Compound & Space group & Method & Result \\
\hline
Cs2KMn(CN)6 & P21/c & r2SCAN meta-GGA & average Cs Bader charge 0.91 e; average K Bader charge 0.89 e; average Mn Bader charge 1.44 e; average C Bader charge 0.77 e; average N Bader charge -1.46 e \\
TiInMnTe3 & P21/m & r2SCAN+rVV10 & average Mn Bader charge 0.81 e; average In Bader charge 0.57 e; average Ti Bader charge 1.42 e; average Te Bader charge -0.93 e \\
Co2NaRb3Br8 & P-3m1 & r2SCAN+U+rVV10 & average Rb Bader charge 0.88 e; average Na Bader charge 0.87 e; average Co Bader charge 1.09 e; average Br Bader charge -0.71 e \\
CuNi2Sb & I4/mmm & r2SCAN meta-GGA & average Ni Bader charge -0.14 e; average Cu Bader charge 0.10 e; average Sb Bader charge 0.17 e \\